Simulation summary

According to HSE06, Ti on Hf's site next to interstitial O in monoclinic HfO2 [P21/c] (charge +1, spin 1/2, about C1 symmetry, nucleus: Ti with 7 O at 1.88 to 2.28 Å, part of the defect, 2.96 Å from the atom with the most spin) (remark: transition-metal guests' couplings missed their lab check) has an isotropic ⁴⁷Ti hyperfine coupling a of 0.57 MHz and an axial ⁴⁷Ti hyperfine coupling b (A∥ = a + 2b) of 0.09 MHz.

According to r2SCAN on HSE06 geometries, Ru on Ti's site in rutile TiO2 [P42/mnm] (charge +3, spin 1/2, about Cs symmetry, nucleus: Ti with 6 O at 1.88 to 2.14 Å, 3.68 Å from the atom with the most spin, mean of 4 alike) (remark: hardly checked against measurements for such a metal; in a test radical the isotropic part was over 25% off the all-electron value) has an isotropic ⁴⁷Ti hyperfine coupling a of -2.22 MHz and an axial ⁴⁷Ti hyperfine coupling b (A∥ = a + 2b) of -0.31 MHz.

At the HSE06 level, the titanium–carbon complex (TiAl–CN) in wurtzite AlN [P6₃mc, #186] (charge +1, spin 1/2, about C3v symmetry, nucleus: Ti with 3 N at 1.92 Å and 1 C at 1.97 Å, part of the defect, 1.97 Å from the atom with the most spin) (remark: transition-metal guests' couplings missed their lab check; much of the isotropic part may be the PAW potential's error; the orbital term is left out, and may be large) shows an isotropic ⁴⁷Ti hyperfine coupling a of -95.9 MHz.

According to DD-PBE0 on HSE06 geometries, the titanium–beryllium complex (TiSi–BeSi) in 4H-SiC (4H polytype, charge 0, spin 1, on the hexagonal site of Si and the quasi-cubic site of Si, about Cs symmetry, nucleus: Ti with 4 C at 1.99 to 2.06 Å, part of the defect, 4.33 Å from the atom with the most spin) (remark: transition-metal guests' couplings missed their lab check; much of the isotropic part may be the PAW potential's error; the orbital term is left out, and may be large) has an isotropic ⁴⁷Ti hyperfine coupling a of -2.89 MHz.

According to HSE06, the titanium–fluorine complex (TiHf–FO) in ordered Hf₀.₅Zr₀.₅O₂ [Pc, #7] (polar orthorhombic phase, Hf and Zr in alternate (001) planes, charge +2, spin 1/2, on the O site with 1 Hf and 2 Zr at a mean 2.11 Å, about C1 symmetry, nucleus: Ti with 6 O at 1.88 to 2.11 Å and 1 F at 2.44 Å, part of the defect, 2.1 Å from the atom with the most spin) (remark: transition-metal guests' couplings missed their lab check; much of the isotropic part may be the PAW potential's error; the orbital term is left out, and may be large) has an isotropic ⁴⁷Ti hyperfine coupling a of 4.56 MHz.

According to r2SCAN on HSE06 geometries, Ni on Ti's site in tetragonal SrTiO3 [I4/mcm] (charge -1, spin 1/2, about C1 symmetry, nucleus: Ti with 6 O at 1.89 to 2.04 Å, 3.89 Å from the atom with the most spin) (remark: hardly checked against measurements for such a metal; some of the distortion may be the host's own; in a test radical the isotropic part was over 25% off the all-electron value) has an isotropic ⁴⁷Ti hyperfine coupling a of -1.21 MHz and an axial ⁴⁷Ti hyperfine coupling b (A∥ = a + 2b) of 0.16 MHz.